Calculated properties

substitutional Sn–V_Ni pair diffusion along the Σ3 (112)[11̄0] symmetric tilt grain boundary in CsCl-type NiAl was studied in r²SCAN (remark: not checked against measurements), where its E_seg relative to the same defect in bulk NiAl (negative = bound) equals -1.30 eV.
A Ru atom occupying an Al lattice site in ordered Ga₀.₅Al₀.₅Sb (P4̄m2) (an ordered alloy) was studied in HSE, where its zero-phonon line for electron capture in charge state +1 equals 0.67 eV.
Re solute atom at an Hf lattice site near the I2 SF on (0001) of hafnium metal (Hf) (P6₃/mmc) was studied in r²SCAN, where its nearest-neighbour distance of Re at the site closest to the fault plane equals 3.006 angstrom, its dNN(Re) far from the fault equals 2.752 angstrom and its ΔV_rel at a site remote from the fault plane equals -8.0 Å3.
An ordered monolayer of the aminosilane C10H17NSi (O-H* + R-SiMe2(NMe2) → O-SiMe2R* + HNMe2, R = phenyl) on 4H-polytype SiC(0001) with every topmost Si atom bearing one OH was studied in optB88-vdW on rev-vdW-DF2 geometries (remark: this kind of calculation missed its lab check; on the hexagonally stacked one of this polytype's two terraces; at one density or more, the reference surface relaxed to a lower form), where its most stable coverage by energy per molecule (among 2.04, 2.44 and 3.05) equals 2.04 molecules/nm².
The reaction O-Ti(OiPr)3* + H2O → O-Ti(OH)(OiPr)2* + iPrOH (co-reactant's ligand exchange; following O-H* + Ti(OiPr)4 → O-Ti(OiPr)3* + iPrOH; the grafted Ti is bonded to one O and two OH of the surface) on hydroxylated Al₂O₃(0001) of the α phase, with 15.3 bridging OH groups per nm² (1.37 nm² cell) was studied in r2SCAN+rVV10, where its highest occupied level of the slab relative to the vacuum level before the reaction equals -5.88 eV, its E_LUMO − E_vac of the slab before reaction equals -1.59 eV and its change in outward electric dipole moment per cell on forming the activated complex from the unreacted surface equals -0.08 e Å.
Within ωB97M-V/C-PCM//B3LYP-D4, the aqueous cleavage of the Si-N bond of Si(OH)2F-NHSiH3 (a cluster model of silicon nitride) by HO2⁻ (keeping its O-O bond) (3 further explicit waters, etchant at 1 mol/L, associative path) (remark: this method missed its lab check; the change with temperature is unreliable; ωB97M-V's Si-N barriers are far below those from measured etch rates) is found to have a per-bond log10 TST rate (rate in s⁻¹) for 1 M etchant at T = 80 °C of 7.5.
I-adsorbed Ge(100) (θ = 9.4 I/nm², clean starting surface: p(2×2), buckled dimers) (1.28 nm² cell) was studied in r2SCAN+rVV10 (remark: a rebuilt layer, which a real surface needn't reach; from a provisional projection), where its pre-modification mean ICOHP of intact back bonds to Ge for lifted surface Ge coordinated by 2 added I equals -4.65 eV and its average ICOHP per intact back bond to Ge on the modified surface (raised surface Ge coordinated by 2 added I) equals -4.05 eV.
Within HSE06 on r2SCAN geometries, a Zn atom (bonded to 4 O; 3.75 Å from the defect) at an O vacancy (charge 0; the missing O was bonded to 1 Ga and 3 Zn; nearest metals Zn at 1.4 Å, Zn at 1.8 Å, Zn at 1.8 Å, Ga at 3.2 Å and Zn at 3.2 Å) in amorphous Ga-Zn oxide (Ga:Zn = 1:2) (remark: such values missed their lab check; a learned potential made the glass; includes a lasting rearrangement of the glass) is found to have a zinc-67 quadrupolar coupling C_Q of 34.3 MHz.
gaseous Mn(allyl)2 (name: bis(allyl)manganese) was studied in G0W0@ωB97X-D3(BJ)//ωB97X-D3(BJ) (remark: not checked against measurements; a ground state's spin is unsure), where its ionisation energy of occupied level 19, counted from the highest, degenerate levels grouped equals 14.3 eV, its ionisation energy of occupied level 20, counted from the highest, degenerate levels grouped equals 14.7 eV, its ionisation energy of occupied level 21, counted from the highest, degenerate levels grouped equals 15.9 eV, its ionisation energy of occupied level 22, counted from the highest, degenerate levels grouped equals 16.1 eV, its ionisation energy of occupied level 23, counted from the highest, degenerate levels grouped equals 16.3 eV and its ionisation energy of occupied level 24, counted from the highest, degenerate levels grouped equals 18.4 eV.
Within transition-state theory on RPBE with r2SCAN+rVV10's prefactor, a single antimony atom on the (111) face of aluminum (remark: the same calculation in r2SCAN+rVV10 missed its lab check on barriers) is found to have a Γ_hop per path in the easiest direction at 25 °C of 4.2e+08 s⁻¹, a Γ_hop per path in the easiest direction at 100 °C of 2.3e+09 s⁻¹, a Γ_hop per path in the easiest direction at 250 °C of 1.6e+10 s⁻¹ and a Γ_hop per path in the easiest direction at 400 °C of 4.8e+10 s⁻¹.
The reaction NH2(surface) + HF(g) → F(surface) + NH3(g) on β-Si₃N₄(101̄0) with 4.5 NH₂ and 4.5 NH per nm², after replacing 4.5 NH₂ per nm² by F (1.32 nm² cell) was studied in rev-vdW-DF2//r2SCAN+rVV10 (remark: not checked against measurements), where its integral reaction energy at this coverage, averaged from zero coverage equals -0.95 eV and its mean energy change of the reaction on going from 3.0 nm⁻² to this coverage equals -0.84 eV.
An O atom (in C4H10O2P; bonded to P, and to W of the surface; accepting an H bond from O) of reacted BuPO3H2 (split into C4H10O2P (on W) and OH (on W)) on bare W(110) (coverage 0.67 per nm²) was studied in r2SCAN on r2SCAN+rVV10 geometries (remark: other products may be lower), where its ground-state Bader charge of O equals -1.44 e, its net Bader charge of the core-ionized oxygen atom, core-hole charge included equals -0.89 e and its Bader electrons gained by the adsorbate upon core-hole creation (overestimates the charge transfer) equals 0.65.
The reaction O-H* + O-VCl3* → (O)2VCl2* + HCl (later ligand exchange; following O-H* + VCl4 → O-VCl3* + HCl; the grafted V is bonded to one O and one OH of the surface) on amorphous SiO₂ surface bearing 4.1 OH groups per nm² (1.45 nm² cell) was studied in HSE06-D3(BJ)//r2SCAN+rVV10 with a CCSD(T) cluster correction (remark: not checked against measurements; one patch of a glass that a learned potential made), where its net reaction energy to the desorbed, separated products equals 0.66 eV, its surface reaction energy excluding product desorption equals 0.31 eV and its desorption energy of the gaseous product equals 0.35 eV.
Within r2SCAN on r2SCAN+rVV10 geometries, a C atom (in C6O5W; bonded to O and W; one of 4 alike) of reacted W(CO)6 (split into C6O5W (on Al and N) and O (on Al)) on bare AlN(10-10) (coverage 1.08 per nm²) (remark: other products may be lower) is found to have a ground-state Bader charge of C of 0.90 e and a peak-to-peak variation of the initial-state carbon 1s shift among like atoms of 0.67 eV.
Within r²SCAN, an added boron atom in amorphous Ti₄₂Si₈N₅₀ (in one cell, at the highest saddle of the easiest endless path, with nearby atoms N 1.50, N 1.55, Ti 2.24, Ti 2.44, Ti 2.44, Ti 2.46, Ti 2.83 Å away) (remark: a learned potential made the glass) is found to have a B net atomic charge (Bader partitioning) of 1.09 e, an approximate partial molar volume of boron (per atom) of -0.3 Å3 and a largest displacement of any host atom (here N) of 0.49 angstrom.
Within rev-vdW-DF2 on r2SCAN+rVV10 geometries, the reaction La-O + H2O → La-OH + H-O of one molecule with one La-O bond in amorphous La2O3 (at one 2.35 Å bond picked as typical, with the attacked La bonded to 6 O, and the leaving O to 4 La at angles of 92°, 100° and 159° to the bond) (remark: the same calculation in r2SCAN+rVV10 missed its lab check on reaction energies; a learned potential made the glass; other bonds change too; the search is unsure in glasses with a metal; the molecule splits at another bond first; the attacked bond doesn't fully break) is found to have a reaction energy relative to the gas-phase molecule and the pristine glass (negative = exothermic) of -1.51 eV.
A self-supporting film (orientation (101), thickness 1.66 nm) of iridium monosilicide (IrSi) (Pnma) (24 atomic layers, both faces Ir-terminated and cut 0.21 Å above the next Si layer) was studied in PBEsol on rescaled r2SCAN geometries (remark: functionals differ widely on its moments), where its largest atomic moment, m_max equals 0.00 μB.
the reaction Ru(C6H6)(chd)* + O* → Ru(cyclo[CCHCHCHCHCH])(chd)* + OH* on Ru(0001) precovered with 7.5 O per nm² (1.59 nm² cell, chd: 1,3-cyclohexadiene) was studied in optB88-vdW//rev-vdW-DF2 (remark: the same calculation in rev-vdW-DF2 missed its lab check on clean surfaces' barriers; a lower path, on which other bonds change too, may exist; the clean surface's cell may differ in width), where its change in apparent activation energy relative to the clean surface, both measured from the gas phase equals 0.90 eV.
Within GGA-PBEsol, the step along [001] on the (110) surface of Rh (Fm-3m) (unreconstructed, one layer high, from the vicinal (650) surface with terraces 14.7 Å wide, for the Rh atom with 9 neighbours within 3.20 Å) is found to have a displacement Δz from the ideal bulk site along the outward normal of the vicinal surface of -0.04 angstrom, an average relative bond-length change Δd/d_bulk of -0.9 % and an occupied d-band center relative to the Fermi level of -2.63 eV.
Within r2SCAN ΔSCF on r2SCAN+rVV10 geometries, a C atom (in C9H24N3Ti; bonded to 3 H and N; one of 3 alike) of the adsorbed product of the step O-H* + Ti(NEtMe)4 → O-Ti(NEtMe)3* + HNEtMe on OH-terminated anatase TiO₂(001) (4.7 terminal OH nm⁻²) (coverage 0.78 per nm²) (remark: not checked against measurements; the real surface's full reconstruction is left out; the product may have lower forms) is found to have a core-level C 1s binding-energy shift (relative to C bonded to 3 H and N in gaseous Ti(NEtMe)4, a mean over 4 such atoms) of -0.30 eV, an initial-state part of the C 1s shift (relative to C bonded to 3 H and N in gaseous Ti(NEtMe)4, a mean over 4 such atoms) of 0.66 eV and a final-state (screening) part of the C 1s shift (relative to C bonded to 3 H and N in gaseous Ti(NEtMe)4, a mean over 4 such atoms) of -0.96 eV.
The B interstitial in rock-salt lead monosulfide was studied in HSE06 + a hydrogenic model with r2SCAN's band mass (remark: a lower state may be missing; spin-orbit coupling matters here, and is left out; this method missed its lab check), where its ε(+/0) − Ev equals 0.80 eV and its Ec − ε(+/0) equals 0.00 eV.
Within transition-state theory on RPBE//r2SCAN+rVV10, the reaction N-H* + TiBr4 → N-TiBr3* + HBr (first ligand exchange) on TiN(111), with a full layer of NH in the places of the next N (0.93 nm² cell) (remark: r2SCAN+rVV10 missed its lab check on barriers; a higher saddle may lie on the way; a lower path may exist) is found to have a lg(r/s⁻¹) per free surface site, gas → TS, 1 Torr, 200 °C of -13.7, a lg(r/s⁻¹) per free surface site, gas → TS, 1 Torr, 300 °C of -11.2, a lg(r/s⁻¹) per free surface site, gas → TS, 1 Torr, 400 °C of -9.4, a log10[k(100 °C)/s⁻¹], starting from the adsorbed state of -8.7, a log10[k(200 °C)/s⁻¹], starting from the adsorbed state of -4.4 and a log10[k(300 °C)/s⁻¹], starting from the adsorbed state of -1.5.
Within GGA-PBEsol, rutile TiO2 with 1 Mg for Ti and 1 O vacancy in 8 formula units (lowest arrangement found, (101) film clamped to the lattice of MoO2, space group P1) (remark: not checked against measurements; for one orientation of the dopants; the film keeps a shear from its dopants' order) is found to have an in-plane strain imposed via the basal lattice parameter (positive = tensile) of 5.12 % and an in-plane strain ε∥ applied via c (> 0 for tension) of -6.73 %.
Al(CH3)2Cl adsorbed on Al-terminated RuAl(100) precovered with 1.9 tmm per nm² (1.07 nm² cell, tmm: trimethylenemethane) was studied in rev-vdW-DF2, where its shortest adsorbate-surface Al-Al bond length equals 2.58 angstrom, its shortest adsorbate-to-substrate Al–Ru bond distance equals 2.61 angstrom, its shortest adsorbate-to-substrate C–Al bond distance equals 2.25 angstrom, its shortest adsorbate-to-substrate Cl–Al bond distance equals 2.38 angstrom, its max. Al-C bond length (adsorbate) equals 2.13 angstrom and its aluminum–chlorine bond length in the adsorbate equals 2.37 angstrom.